DFT results

Task: estimate the r²SCAN result for Pt2RhMn (space group P4/mmm, no. 123).
Answer: (ρλ)_max (worst transport axis) 11.2 ×10⁻¹⁶ Ω m²

Task: estimate the r²SCAN+rVV10 result for BePbRbBr5 (space group C2/c, no. 15).
Answer: energy above the convex hull 66 meV atom⁻¹, cohesive energy E_c 3.19 eV/atom, mass density 4.29 g/cm3 and formation energy E_f calculated with spin–orbit coupling (SOC) -1.253 eV/atom

Task: estimate the r²SCAN+rVV10 result for Ag2RbAsSe4 (space group I222, no. 23).
Answer: average electron effective mass 0.70 m_0

Q: What does r²SCAN give for AgInSe2O6 (space group Pnma, no. 62)?
A: The hole effective mass along [010] is 2.0 m_0.

Task: estimate the r²SCAN result for LaYIn (space group P63/mmc).
Answer: computed bandgap 0.00 eV

Q: What does HSE give for Na2VO(P2O7) (space group P21/c)?
A: The maximum absolute site-projected moment within V spheres is 0.73 Bohr magnetons and the maximum absolute site-projected moment within O spheres is 0.11 Bohr magnetons.

Task: estimate the r²SCAN shifted to the HSE06 gap result for IrSbS (space group Pbca, no. 61).
Answer: refractive index n (λ → ∞) 3.58, high-frequency relative permittivity 12.8, real refractive index (589 nm) 4.13, double refraction at long wavelengths 0.036, optical birefringence at 589 nm 0.102 and absorption threshold for vertical transitions at α = 1 μm⁻¹ 2.40 eV

Task: estimate the r²SCAN result for Rh3YAs (space group I4mm, no. 107).
Answer: compression modulus 168 GPa

Q: What does r²SCAN give for ZrNb2Al (space group Cmcm)?
A: The atomic volume is 19.0 Å³/atom.

Q: What does r²SCAN give for Pd8B2As (space group C2/m, no. 12)?
A: The Im ε_inter at ħω = 0.5 eV is 80, the Im ε_inter at ħω = 0.75 eV is 46, the Im ε_inter at ħω = 1 eV is 28, the Im ε_inter at ħω = 1.25 eV is 20, the Im ε_inter at ħω = 1.5 eV is 18 and the Im ε_inter at ħω = 2 eV is 15.

Task: estimate the r²SCAN result for Ru2Mn (space group Cmcm, no. 63).
Answer: atomic volume 13.4 Å³/atom

Task: estimate the r²SCAN result for ZnPdIrLa2 (space group P4/nmm, no. 129).
Answer: (ρλ)_max (worst transport axis) 54.3 ×10⁻¹⁶ Ω m²

Task: estimate the r²SCAN shifted to the HSE06 gap result for RbYHgO3 (space group P21/m).
Answer: index of refraction for a-polarized light (589 nm) 1.84, RI at 589 nm (along b) 1.88 and refractive index at 589 nm normal to the ab plane 2.14

Task: estimate the r²SCAN result for Ni3YSi3 (space group I4/mmm, no. 139) (remark: metallic, and in good metals electrons carry most of the heat).
Answer: K/G 2.03, P-wave velocity V_P 6.65 km s⁻¹, transverse wave speed c_T 3.62 km s⁻¹, mean sound speed 4.04 km s⁻¹, Debye temperature T_D 504 K and κ_L,min 1.4 W/m-K

Q: What does r²SCAN give for K6CdF8 (space group Fm-3m)?
A: The d_NN(Cd–F) is 2.25 angstrom and the d_NN(K–F) is 2.64 angstrom.

Q: What does r²SCAN+rVV10 give for BiN3S4Cl4 (space group P-1, no. 2)?
A: The number of 3p electrons per sulfur atom in filled states is 3.1, the centre of gravity of the occupied S 3p states with respect to the top of the valence band is -4.12 eV, the number of 3p electrons per chlorine atom in filled states is 5.5 and the centre of gravity of the occupied Cl 3p states with respect to the top of the valence band is -1.39 eV.

Task: estimate the r²SCAN+U result for V2Nb2MgO8 (space group C2, no. 5).
Answer: maximum sphere-projected spin moment 2.12 Bohr magnetons

Task: estimate the r²SCAN result for GaCoCu2 (space group F-43m, no. 216).
Answer: heat of formation -0.04 eV/atom

Q: What does r²SCAN give for GaTaTiN (space group P-6m2, no. 187)?
A: The ε′(633 nm) is 5.0 and the imaginary part of the dielectric constant at a wavelength of 633 nm is 19.

Q: What does r²SCAN give for IrNiHfSc (space group F-43m, no. 216)?
A: The absolute value of the spin moment μ_S at the Ni site (SOC included) is 0.45 Bohr magnetons.

Q: What does r²SCAN give for Ag2Y (space group I4/mmm, no. 139)?
A: The Ag–Ag nearest-neighbor distance is 3.01 angstrom and the d_NN(Y–Ag) is 3.04 angstrom.

Task: estimate the r²SCAN result for Sc2PdGa (space group P4/mmm).
Answer: reflectance (λ = 450 nm) 38 %, reflectance (λ = 550 nm) 43 %, reflectance (λ = 633 nm) 47 % and reflectance (λ = 650 nm) 48 %

Q: What does r²SCAN give for Al3Cu2Mn (space group P4/mmm, no. 123)?
A: The saturation magnetic polarisation J_s is 0.43 T and the spin polarization at E_F is -23 %.

Task: estimate the r²SCAN result for Pt4PdSb2 (space group P4/mmm, no. 123).
Answer: (ρλ)_max (worst transport axis) 14.7 ×10⁻¹⁶ Ω m²

Task: estimate the r²SCAN+rVV10 result for CsBaAsS4 (space group Pnma).
Answer: average electron effective mass 0.66 m_0

Q: What does r²SCAN give for NiTi2P2 (space group P6_3/mmc, no. 194) (remark: metallic, and in good metals electrons carry most of the heat)?
A: The K/G is 2.02, the P-wave velocity V_P is 7.30 km s⁻¹, the transverse wave speed c_T is 3.99 km s⁻¹, the mean sound speed is 4.45 km s⁻¹, the Debye temperature T_D is 551 K and the κ_L,min is 1.5 W/m-K.

Q: What does r²SCAN+rVV10 give for BiGaAl2Se6 (space group C2/c)?
A: The m*_DOS,h is 2.9 m_0, the N_V (300 K) is 1.2e+20 cm⁻³ and the VB1–VB2 splitting is 0.12 eV.

Task: estimate the r²SCAN result for Sn4Pd3MgBa2 (space group P-4m2, no. 115).
Answer: Ba-site V_zz 4.84 ×10²¹ V/m², EFG asymmetry (Ba) 0.39, unsigned quadrupole coupling constant (QCC) of Ba 27.6 MHz, highest Ba NQR frequency 14.2 MHz, Mg-site V_zz -0.28 ×10²¹ V/m² and EFG asymmetry (Mg) 0.00

Q: What does r²SCAN give for PtRuTi (space group Cm, no. 8)?
A: The d_NN(Ti–Ru) is 2.62 angstrom, the Ru–Ru nearest-neighbor distance is 2.67 angstrom and the d_NN(Ti–Pt) is 2.68 angstrom.

Task: estimate the r²SCAN+rVV10 result for BaDy2S4 (space group Pnma).
Answer: m_e* (DOS) 0.56 m_0, 300 K effective density of conduction-band states N_C 1.1e+19 cm⁻³, E_CB2 − E_CB1 0.30 eV, effective hole mass 0.99 m_0, m*_DOS,h 1.4 m_0 and N_V (300 K) 4.1e+19 cm⁻³

Task: estimate the HSE result for ScB3H12 (space group Fm-3c, no. 226).
Answer: computed smallest direct band-gap energy E_g,dir 4.93 eV and computed E_g (with SOC) 4.92 eV

Task: estimate the r²SCAN result for PtAuIn4 (space group P4/mmm).
Answer: σ_abs/V for a small spherical nanoparticle in water at λ = 400–700 nm 16 μm²/μm³ and σ_abs/V for a small spherical nanoparticle in water at λ = 700–1350 nm 3.2 μm²/μm³